First-principles data

When trigonal LaB12H12 (No. 159) is calculated with HSE06, the computed least direct gap is 0.51 eV.
We ran GW (G0W0 from r2SCAN) on tetragonal NaLiS (No. 129) and found that its computed least direct gap is 5.35 eV, its quasiparticle weight at valence top is 0.78 and its quasiparticle weight at conduction bottom is 0.83.
We ran HSE06 on monoclinic TlSc5S8 (No. 12) and found that its computed least direct gap is 2.65 eV, its computed band gap with spin-orbit coupling is 2.30 eV and its computed least direct gap with spin-orbit coupling is 2.63 eV.
We ran r2SCAN on rhombohedral RaAm(CO3)2F (No. 166) and found that its computed least direct gap is 0.69 eV and its computed band gap with spin-orbit coupling is 0.41 eV.
When monoclinic BiAuO2 (No. 12) is calculated with HSE06, the computed least direct gap is 2.61 eV, the computed band gap with spin-orbit coupling is 1.59 eV and the computed least direct gap with spin-orbit coupling is 2.20 eV.
When monoclinic KTi2Se4 (No. 10) is calculated with HSE06, the computed least direct gap is 0.51 eV.
When monoclinic K3AgF7 (No. 8) is calculated with HSE06, the computed least direct gap is 2.09 eV.
When LiAgS (Fddd) is calculated with r2SCAN, the computed least direct gap is 1.71 eV.